Compound  Space group  Case  Theory  Remark  Result
Lu2Ni2Al  Immm, orthorhombic  -  r²SCAN  without LO-TO splitting  highest optical phonon frequency at Γ 322 cm^-1
CuNb2Sb3  P-4m2, tetragonal  under uniaxial strain of -1.5% in the [001] direction  MN12-SX  -  D(E) averaged from about 0.2 eV below to about 0.2 eV above E_F 0.383 states/eV per atom